Calculations on a ZrSSe (S-Zr-Se from the bottom) on SnS$_2$ bilayer with the top layer displaced halfway from the AbC AcB toward the AbC BaC stacking (stacking sequence read from the bottom up, capital letters denote anions, lattice-matched by strain) with r2SCAN+rVV10 (remark: not checked against measurements) yield an energy relative to AbC AcB stacking of 7.55 meV per unit cell, an interlayer spacing between the facing atomic planes of 3.160 Å and an electrostatic potential step (vacuum above minus below) of -55.5 mV.